monoclinic TiIr3O8 (C2/m), at 5 GPa by DFT-PBEsol → longest distance from Ir to its first shell of neighbours 2.001 Å, change in volume -1.747 %
monoclinic Zr2TiSnS8 (C2/m) by PET-MAD-S 1.6 (machine-learned potential) → bulk modulus 46 GPa
trigonal ZrWVC3 (P3m1) by PET-OMAD-S (machine-learned potential) → shear modulus (Hill average) 170.9 GPa, Young's modulus (Hill average) 427.2 GPa, elastic constant C11 502.4 GPa, elastic constant C12 165.7 GPa, elastic constant C13 192.8 GPa, elastic constant C33 458.3 GPa
rhombohedral CdGeCO (R3m) by DFT-PBEsol → volume 15.0 Å³/atom
orthorhombic SnO (Pmn21), +2% uniaxial strain along [001], other dimensions held by LDA (VWN) → theoretical smallest direct gap 1.930 eV [observed: unstrained SnO (P4/nmm): smallest direct gap = 2.5 eV]
WMoS4, freestanding sheet, +3% biaxial strain in its plane by HSE06@PBE → theoretical smallest direct gap 2.052 eV
hexagonal MoMnHgAl9 (P-6m2) by DFT-PBEsol → density of states within about 0.4 eV of the Fermi level 0.617 states/eV per atom
GeSi2N4 (Pm), +1.5% uniaxial strain along [010] by HSE06@PBE → theoretical band gap 5.01 eV
rhombohedral NiAgCu2 (R3m) by DFT-PBEsol → volume 12.5 Å³/atom
rhombohedral SrHgTe2 (R-3m) by DFT-PBEsol → formation energy -0.74 eV/atom
tetragonal Al5Sb4As (I-4) by DFT-PBE → volume 28.8 Å³/atom
rhombohedral PbZnTiS4 (R3m) by DFT (LDA) → formation energy -0.90 eV/atom
Ta2Co2O6F (Fd-3m) by DFT (r2SCAN) → magnetic moment 0.48 μB/atom
tetragonal HgBr (I4/mmm) by DFT (LDA) (remark: doubtful: it includes the strain energy of another functional's geometry) → formation energy -0.59 eV/atom [observed: formation enthalpy = -206.9 kJ/mol for Hg2Br2, or -0.5361 eV/atom (298 K)]
Pb3HgSe4 (R3m) by DFT-PBEsol → hole mass (harmonic mean over directions) 0.498 m_e
tetragonal KLaZr2O6 (P4/mmm) by DFT (LDA) → electron effective mass 0.50 m_e
SnGeTe2 (R3m), -2% biaxial strain in the (0001) plane by DFT-PBEsol → energy relative to the unstrained cell 5.922 meV/atom, mean in-plane stress, positive in tension -1.499 GPa
orthorhombic Mg4CdO5 (Immm), at 8 GPa by HSE06@PBE → theoretical band gap 4.12 eV
tetragonal VW4Si10 (I4/mmm), at 4 GPa by DFT-PBE → change in volume -1.835 %
MnFe2Ni3 (P4/mmm), -1.6% biaxial strain in the (001) plane by PET-OMat-S (machine-learned potential) → energy relative to the unstrained cell 3.002 meV/atom, mean in-plane stress, positive in tension -2.743 GPa
cubic SrMgFeH6 (F-43m) by DFT-PBEsol → shear modulus (Hill average) 22.60 GPa, Young's modulus (Hill average) 60.68 GPa, elastic constant C11 135.7 GPa, elastic constant C12 28.39 GPa, elastic constant C44 11.54 GPa
monoclinic ScIn2AlO6 (Cm) by MACE-MPA-0 (machine-learned potential) → formation energy -2.47 eV/atom
monoclinic TaVS5 (Pm), at 10 GPa by DFT (LDA) → density of states within about 0.2 eV of the Fermi level 0.547 states/eV per atom
trigonal TaMoS3Se (P3m1) by PBE+D3(BJ) → density of states within about 0.2 eV of the Fermi level 0.411 states/eV per atom